Computed values

When diffusion of the pair of substitutional Mn and a vacancy on Ru sites along the Σ5 (310)[001] symmetric tilt grain boundary in CsCl-type RuAl is calculated with r2SCAN (remark: not checked against measurements), the segregation energy from the same defect in bulk RuAl (negative if bound) is -0.99 eV.